DFT results

With PBEsol on HSE06 geometries, we obtain for C on O's site next to S on O's site in beta-Ga2O3 (C2/m) (charge +1, spin 1/2, on the O site with 3 Ga at a mean 1.91 Å and the O site with 3 Ga at a mean 1.91 Å, about C1 symmetry, nucleus: S with 1 C at 1.75 Å and 2 Ga at 2.23 to 2.35 Å, part of the defect, 1.75 Å from the atom with the most spin) (remark: this charge is never the stable one; the isotropic part lacks core polarization) a ³³S Fermi contact hyperfine coupling of 0.27 MHz and a dipolar part T of the ³³S hyperfine tensor (A∥ = A_iso + 2T) of 13.1 MHz. With HSE06 hybrid DFT, we obtain for the H_{i}–S_{O} complex in baddeleyite-type hafnium oxide (charge 0, spin 1/2, on the O site with 3 Hf at a mean 2.08 Å, about C1 symmetry, nucleus: S with 1 H at 1.84 Å and 3 Hf at 2.39 to 2.57 Å, part of the defect, 1.84 Å from the atom with the most spin) (remark: this charge is never the stable one; the isotropic part lacks core polarization) a ³³S Fermi contact hyperfine coupling of 20.0 MHz and a dipolar part T of the ³³S hyperfine tensor (A∥ = A_iso + 2T) of 33.1 MHz. Calculations on the Ti_{Al}–S_{N} complex in wurtzite aluminum nitride (charge +1, spin 1/2, about Cs symmetry, nucleus: S with 3 Al at 2.21 Å and 1 Ti at 2.36 Å, part of the defect, 2.36 Å from the atom with the most spin) with DD-PBE0 on HSE06 geometries (remark: the isotropic part lacks core polarization) yield a ³³S Fermi contact hyperfine coupling of -8.30 MHz and a dipolar part T of the ³³S hyperfine tensor (A∥ = A_iso + 2T) of -0.62 MHz. With PBEsol on HSE06 geometries, we obtain for the H_{i}–S_{Si} complex in diamond cubic silicon (Fd-3m) (charge 0, spin 1/2, about C3v symmetry, nucleus: S with 3 Si at 2.33 to 2.34 Å, part of the defect, 2.33 Å from the atom with the most spin) (remark: the cell is far too small for this state; the isotropic part lacks core polarization) a ³³S Fermi contact hyperfine coupling of 128 MHz and a dipolar part T of the ³³S hyperfine tensor (A∥ = A_iso + 2T) of 1.55 MHz. With HSE06 hybrid DFT, we obtain for the S_{O}–Cu_{Zn} complex in wurtzite zinc oxide (P63mc) (charge +2, spin 1/2, about C1 symmetry, nucleus: S with 1 O at 1.65 Å, 1 Cu at 2.18 Å and 2 Zn at 2.38 to 2.41 Å, part of the defect, 2.18 Å from the atom with the most spin) (remark: the isotropic part lacks core polarization) a ³³S Fermi contact hyperfine coupling of 42.7 MHz and a dipolar part T of the ³³S hyperfine tensor (A∥ = A_iso + 2T) of 22.4 MHz. With HSE06 hybrid DFT, we obtain for the S_{O} defect in corundum (alumina) (charge +1, spin 1/2, about C2 symmetry, nucleus: S with 4 Al at 2.13 to 2.28 Å, part of the defect and with the most spin) (remark: this charge is never the stable one; the isotropic part lacks core polarization) a ³³S Fermi contact hyperfine coupling of 25.4 MHz and a dipolar part T of the ³³S hyperfine tensor (A∥ = A_iso + 2T) of 72.5 MHz. With r2SCAN on HSE06 geometries, we obtain for Mn on Ga's site next to S on N's site in wurtzite GaN (P63mc) (charge 0, spin 5/2, about Cs symmetry, nucleus: S with 3 Ga at 2.23 to 2.25 Å and 1 Mn at 2.33 Å, part of the defect, 2.33 Å from the atom with the most spin) (remark: the isotropic part lacks core polarization) a ³³S Fermi contact hyperfine coupling of 7.05 MHz and a dipolar part T of the ³³S hyperfine tensor (A∥ = A_iso + 2T) of 0.81 MHz. With PBEsol on HSE06 geometries, we obtain for the H_{i}–S_{O} complex in α-quartz silica (charge 0, spin 1/2, about C1 symmetry, nucleus: S with 2 Si at 2.08 to 2.09 Å and 1 H at 2.21 Å, part of the defect, 2.21 Å from the atom with the most spin) (remark: this charge is never the stable one; the isotropic part lacks core polarization) a ³³S Fermi contact hyperfine coupling of 22.0 MHz and a dipolar part T of the ³³S hyperfine tensor (A∥ = A_iso + 2T) of 17.3 MHz. Calculations on S on Si's site in 4H-SiC (P63mc) (4H polytype, charge -1, spin 1/2, on the quasi-cubic site of Si, about Cs symmetry, nucleus: S with 3 C at 1.87 to 1.92 Å, part of the defect, 1.91 Å from the atom with the most spin) with DD-PBE0 on HSE06 geometries (remark: the isotropic part lacks core polarization) yield a ³³S Fermi contact hyperfine coupling of 683 MHz and a dipolar part T of the ³³S hyperfine tensor (A∥ = A_iso + 2T) of 9.38 MHz. With PBEsol on HSE06 geometries, we obtain for S on O's site in monoclinic ZrO2 (P21/c) (charge -1, spin 1/2, on the O site with 3 Zr at a mean 2.09 Å, about C1 symmetry, nucleus: S with 4 Zr at 2.39 to 3.07 Å and 2 O at 2.69 to 2.72 Å, part of the defect, 2.42 Å from the atom with the most spin) (remark: the isotropic part lacks core polarization) a ³³S Fermi contact hyperfine coupling of -2.63 MHz and a dipolar part T of the ³³S hyperfine tensor (A∥ = A_iso + 2T) of -0.18 MHz.